Calculated properties

r2SCAN-D4//ωB97X-D3(BJ) predicts that gaseous Sc(SH) (name: (sulfanyl)scandium) (remark: not checked against measurements; a ground state's spin is unsure) has a first vertical ionization energy of 6.24 eV, an adiabatic ionisation energy of 6.24 eV, an E(neutral) − E(anion) with both at the neutral equilibrium geometry of 0.89 eV and an adiabatic electron affinity EA_ad of 0.95 eV.
optB88-vdW on rev-vdW-DF2 geometries predicts that an ordered monolayer of the phosphonic acid C6H7O3P (R-PO(OH)2 → RPO3H* + ½ H2, R = phenyl) on pristine Au(111) (3.43 molecules per nm², 1 per cell) (remark: not checked against measurements; without the herringbone reconstruction) has a SAM formation energy per molecule vs the unfunctionalized surface and gas-phase precursor (negative if exothermic) of -0.87 eV.